Calculated properties

rev-vdW-DF2 run on Si(001)(2×1)-H, band of the bend of GeH bonded to Ge and two Si (4 modes per cell) at the reacting site before the step BH3(g) + H* → BH2* + H2(g) (at a surface Ge atom next to Ge), 2.4 nm² per periodic cell finished: harmonic wavenumber (intensity-weighted mean) = 543 cm-1